Calculated properties

crystal & case & theory & remark & energy relative to the wurtzite phase [meV per formula unit] \\
\hline
(Be, O)-codoped zb-GaN (Be on 2.08% of cation sites, O on 2.08% of anion sites) & cell and ions relaxed to zero stress, single Ga$_{47}$BeN$_{47}$O SQS cell & HSE06 on r2SCAN+rVV10 geometries & not checked against measurements & 18.7 \\
h-BN-like Al$_{0.67}$Sc$_{0.33}$N with 12.5% Ge and 4.17% compensating vacancies on the cation sublattice, constrained to be planar & cell and ions relaxed to zero stress, single Al$_{24}$Sc$_{16}$Ge$_{6}$N$_{48}$ SQS cell & GGA-PBEsol & not checked against measurements & 76.9 \\
layered hexagonal (held flat) GaN with Sc on 41.7% of the cation sites, with the dopants filling adjacent basal planes in turn & stress-free, Ga28Sc20N48 cell & r2SCAN+rVV10 & not checked against measurements & 146.3 \\
Mg/Ti co-substituted AlN in the layered hexagonal phase, kept flat, with cation-site fractions of 4.17% and 4.17%, respectively & cell and ions relaxed to zero stress, single Al$_{44}$Mg$_{2}$Ti$_{2}$N$_{48}$ SQS cell & GGA-PBEsol & not checked against measurements & 144.2 \\